According to r2SCAN, Na2USiO6 (P21/m) has a density of 4.78 g/cm3, an energy above the convex hull of competing phases of 39 meV/atom and a cohesive energy of the solid of 5.79 eV per atom. Measurements on Na2USiO6 (I41/acd) find a density of 4.85 g/cm³ (single crystal). According to r2SCAN, LaNb$_{3}$O$_{9}$ (P$\bar{3}$c1, #165) has a density of 5.16 g/cm3 and a cohesive energy of the solid of 6.84 eV per atom.